Simulation summary

Compound & Case & Theory & Remark & Result \\
\hline
gas-phase protolysis Co(EtCp)2 + N2H4 → Co(NH2NH)(EtCp) + EtCpH & EtCpH: 1-ethylcyclopentadiene & PBE0-D3(BJ)//ωB97X-D3(BJ) & the same calculation in ωB97M-V missed its lab check on activation energies & activation enthalpy at 298 K relative to the separated reactants on the doublet surface 106.8 kJ mol⁻¹ \\
gas-phase protolysis TiCpCl3 + N2H4 → Ti(NH2NH)Cl3 + CpH & - & PBE0-D3(BJ)//ωB97X-D3(BJ) & the same calculation in ωB97M-V missed its lab check on activation energies & activation enthalpy ΔH‡ at 298 K for the singlet pathway from isolated reactants 77.0 kJ mol⁻¹ \\
gas-phase reaction SiCl$_3$OCH$_3$ + CH$_3$OH → SiCl$_2$(OCH$_3$)$_2$ + HCl & - & PBE0-D3(BJ)//ωB97X-D3(BJ) & the same calculation in ωB97M-V missed its lab check on activation energies & activation enthalpy ΔH‡ at 298 K for the singlet pathway from isolated reactants 55.4 kJ mol⁻¹ \\
gas-phase reaction SiClI$_2$CH$_3$ + HI → SiClI$_3$ + CH$_4$ & - & PW6B95-D3(BJ)//ωB97X-D3(BJ) & the same calculation in ωB97M-V missed its lab check on activation energies & activation enthalpy ΔH‡ at 298 K for the singlet pathway from isolated reactants 198.4 kJ mol⁻¹ \\
gas-phase protolysis Sc(Me-amd)Cp2 + N2H4 → Sc(Me-amd)(NH2NH)Cp + CpH & Me-amd: N,N'-dimethylacetamidinate & ωB97M-V//ωB97X-D3(BJ) & this method missed its lab check on activation energies & activation enthalpy ΔH‡ at 298 K for the singlet pathway from isolated reactants 92.1 kJ mol⁻¹ \\
gas-phase reaction Ti(CH$_3$O)Cl$_3$ + CH$_3$OH → Ti(CH$_3$O)$_2$Cl$_2$ + HCl & - & r2SCAN-D4//ωB97X-D3(BJ) & the same calculation in ωB97M-V missed its lab check on activation energies & activation enthalpy ΔH‡ at 298 K for the singlet pathway from isolated reactants 5.2 kJ mol⁻¹ \\
the gas-phase oxidative addition IrCl3 + N2H4 → Ir(NH2)2Cl3 & - & PW6B95-D3(BJ)//ωB97X-D3(BJ) & the same calculation in ωB97M-V missed its lab check on activation energies; strong spin-orbit coupling is left out & 298 K activation enthalpy for the triplet channel measured from the separated-reactant asymptote -38.6 kJ mol⁻¹ \\
gas-phase protolysis WH(NH2)Cp2 + NH3 → W(NH2)2Cp2 + H2 & - & PBE0-D3(BJ)//ωB97X-D3(BJ) & the same calculation in ωB97M-V missed its lab check on activation energies & activation enthalpy ΔH‡ at 298 K for the singlet pathway from isolated reactants 169.0 kJ mol⁻¹ \\
the gas-phase abstraction Zr(N(CH3)2)4 + CH3 → Zr(CH3NCH2)(N(CH3)2)3 + CH4 & - & ωB97M-V//ωB97X-D3(BJ) & this method missed its lab check on activation energies & activation enthalpy at 298 K relative to the separated reactants on the doublet surface 32.5 kJ mol⁻¹ \\
gas-phase reaction GeCl$_4$ + HN(CH$_3$)$_2$ → GeCl$_3$N(CH$_3$)$_2$ + HCl & - & CCSD(T)//ωB97X-D3(BJ) & the same calculation in ωB97M-V missed its lab check on activation energies; the saddle lies below the separated products; its basis overbinds saddles with such heavy atoms, so the barrier is probably too low & activation enthalpy ΔH‡ at 298 K for the singlet pathway from isolated reactants 18.9 kJ mol⁻¹ \\
WOCl$_4$ + Si$_2$Cl$_6$ → WO(SiCl$_3$)Cl$_3$ + SiCl$_4$ (silylation, gas phase) & - & ωB97M-V//ωB97X-D3(BJ) & not checked against measurements & activation enthalpy ΔH‡ at 298 K for the singlet pathway from isolated reactants 194.0 kJ mol⁻¹ \\
vapor-phase ligand metathesis of InHF$_2$ with SiH$_4$ giving InH$_2$F and SiH$_3$F & - & ωB97M-V//ωB97X-D3(BJ) & not checked against measurements & activation enthalpy ΔH‡ at 298 K for the singlet pathway from isolated reactants 0.4 kJ mol⁻¹ \\
the gas-phase ligand exchange RuOF4 + TiCl4 → RuOClF3 + TiCl3F & - & r2SCAN-D4//ωB97X-D3(BJ) & not checked against measurements & activation enthalpy ΔH‡ at 298 K for the singlet pathway from isolated reactants 1.1 kJ mol⁻¹ \\
gas-phase reaction NiCl$_2$ + HI → NiClI + HCl & - & ωB97M-V//ωB97X-D3(BJ) & this method missed its lab check on activation energies; the saddle lies below the separated products & 298 K activation enthalpy for the triplet channel measured from the separated-reactant asymptote -18.8 kJ mol⁻¹ \\
gas-phase reaction CpIn + PH$_3$ → In(PH$_2$) + C5H6 & - & CCSD(T)//ωB97X-D3(BJ) & the same calculation in ωB97M-V missed its lab check on activation energies; its basis overbinds saddles with such heavy atoms, so the barrier is probably too low & activation enthalpy ΔH‡ at 298 K for the singlet pathway from isolated reactants 142.7 kJ mol⁻¹ \\
Ga(CH$_3$CH)(C$_2$H$_5$)$_2$ + OH abstraction channel of the gas-phase O + Ga(C$_2$H$_5$)$_3$ reaction & - & r2SCAN-D4//ωB97X-D3(BJ) & the same calculation in ωB97M-V missed its lab check on activation energies; the saddle lies below the separated products & 298 K activation enthalpy for the triplet channel measured from the separated-reactant asymptote -147.4 kJ mol⁻¹ \\
CH$_3$OH oxidative addition at Ir(Me-amd)(CO)$_2$ forming IrH(Me-amd)(CH$_3$O)(CO)$_2$ in the gas phase & Me-amd: N,N'-dimethylacetamidinate & ωB97M-V//ωB97X-D3(BJ) & this method missed its lab check on activation energies & activation enthalpy ΔH‡ at 298 K for the singlet pathway from isolated reactants 150.2 kJ mol⁻¹ \\
gas-phase reaction GeClI$_3$ + HI → GeI$_4$ + HCl & - & r2SCAN-D4//ωB97X-D3(BJ) & the same calculation in ωB97M-V missed its lab check on activation energies & activation enthalpy ΔH‡ at 298 K for the singlet pathway from isolated reactants 120.6 kJ mol⁻¹ \\
the gas-phase protolysis RuF5 + (CH3)2NNH2 → Ru(CH3N(CH3)NH)F4 + HF & - & PW6B95-D3(BJ)//ωB97X-D3(BJ) & the same calculation in ωB97M-V missed its lab check on activation energies & activation enthalpy at 298 K relative to the separated reactants on the doublet surface -156.9 kJ mol⁻¹ \\
gas-phase reaction Hf(NH$_2$)I$_3$ + NH$_3$ → Hf(NH$_2$)$_2$I$_2$ + HI & - & ωB97M-V//ωB97X-D3(BJ) & this method missed its lab check on activation energies; the saddle lies below the separated products & activation enthalpy ΔH‡ at 298 K for the singlet pathway from isolated reactants 59.2 kJ mol⁻¹ \\
Mo(CH$_2$CHCH$_2$)$_4$ + Si$_2$H$_6$ → Mo(CH$_2$CHCH$_2$)$_3$(SiH$_3$) + SiH$_3$CH$_2$CHCH$_2$ (silylation, gas phase) & - & PBE0-D3(BJ)//ωB97X-D3(BJ) & not checked against measurements; part of the path wasn't followed, so the barrier may be higher & activation enthalpy ΔH‡ at 298 K for the singlet pathway from isolated reactants 178.0 kJ mol⁻¹ \\
MoOCl$_3$ + N$_2$H$_4$ → Mo(NH$_2$NH)(OH)Cl$_3$ (addition, gas phase) & - & CCSD(T)//ωB97X-D3(BJ) & not checked against measurements; its basis overbinds saddles with such heavy atoms, so the barrier is probably too low & activation enthalpy at 298 K relative to the separated reactants on the doublet surface 43.5 kJ mol⁻¹ \\
CH$_3$OH oxidative addition at Ir(Me-amd)(CO) forming IrH(Me-amd)(CH$_3$O)(CO) in the gas phase & Me-amd: N,N'-dimethylacetamidinate & PBE0-D3(BJ)//ωB97X-D3(BJ) & the same calculation in ωB97M-V missed its lab check on activation energies & activation enthalpy ΔH‡ at 298 K for the singlet pathway from isolated reactants -51.3 kJ mol⁻¹ \\
the gas-phase oxidative addition CuCl + HBr → CuHBrCl & - & CCSD(T)//ωB97X-D3(BJ) & the same calculation in ωB97M-V missed its lab check on activation energies; its basis overbinds saddles with such heavy atoms, so the barrier is probably too low & 298 K activation enthalpy for the triplet channel measured from the separated-reactant asymptote 236.8 kJ mol⁻¹ \\
the gas-phase oxidative addition CuCp + HCl → CuHCpCl & - & PW6B95-D3(BJ)//ωB97X-D3(BJ) & the same calculation in ωB97M-V missed its lab check on activation energies & 298 K activation enthalpy for the triplet channel measured from the separated-reactant asymptote 138.2 kJ mol⁻¹ \\
gas-phase reaction of Mo(CH$_2$CHCHCH$_2$)$_2$ with CH$_3$CH$_2$I giving the oxidative-addition product Mo(CH$_2$CHCHCH$_2$)$_2$(C$_2$H$_5$)I & - & PW6B95-D3(BJ)//ωB97X-D3(BJ) & the same calculation in ωB97M-V missed its lab check on activation energies; backside and radical paths weren't searched & 298 K activation enthalpy for the triplet channel measured from the separated-reactant asymptote 10.8 kJ mol⁻¹ \\
the gas-phase ligand exchange MoOCl3 + Zn(C2H5)2 → MoO(C2H5)Cl2 + Zn(C2H5)Cl & - & r2SCAN-D4//ωB97X-D3(BJ) & not checked against measurements; a lower saddle may exist & activation enthalpy at 298 K relative to the separated reactants on the doublet surface -18.4 kJ mol⁻¹ \\
gas-phase reaction Ta(CH$_3$)(NH$_2$)$_2$Cl$_2$ + NH$_3$ → Ta(NH$_2$)$_3$Cl$_2$ + CH$_4$ & - & r2SCAN-D4//ωB97X-D3(BJ) & the same calculation in ωB97M-V missed its lab check on activation energies & activation enthalpy ΔH‡ at 298 K for the singlet pathway from isolated reactants 24.1 kJ mol⁻¹ \\
protonolysis reaction RhF$_6$ + HN(CH$_3$)$_2$ → Rh(N(CH$_3$)$_2$)F$_5$ + HF in the gas phase & - & ωB97M-V//ωB97X-D3(BJ) & this method missed its lab check on activation energies & ΔH$_{act}$ at 298 K (quartet PES, separated reactants as zero) -139.5 kJ mol⁻¹ \\
gas-phase protolysis Sc(Me-amd)Cp2 + N2H4 → Sc(NH2NH)Cp2 + HMe-amd & HMe-amd: N,N'-dimethylacetamidine, Me-amd: N,N'-dimethylacetamidinate & PW6B95-D3(BJ)//ωB97X-D3(BJ) & the same calculation in ωB97M-V missed its lab check on activation energies; the saddle lies below the separated products & activation enthalpy ΔH‡ at 298 K for the singlet pathway from isolated reactants -8.4 kJ mol⁻¹ \\
gas-phase reaction HfCp2Cl2 + Si(NH2)4 → Hf(NH2)CpCl2 + Si(NH2)3(cyclo[CHCHCHCHCH]) & second reactant: a molecular model of an amino group; surface modeled: silicon nitride & PBE0-D3(BJ)//ωB97X-D3(BJ) & not checked against measurements; the saddle lies below the separated products; another of the model's groups binds in the highest saddle, which may lie too low & activation enthalpy ΔH‡ at 298 K for the singlet pathway from isolated reactants 102.7 kJ mol⁻¹ \\
vapor-phase ligand metathesis of SiHCl$_3$ with BBr$_3$ giving SiBrCl$_3$ and BHBr$_2$ & - & PW6B95-D3(BJ)//ωB97X-D3(BJ) & not checked against measurements & activation enthalpy ΔH‡ at 298 K for the singlet pathway from isolated reactants 96.3 kJ mol⁻¹ \\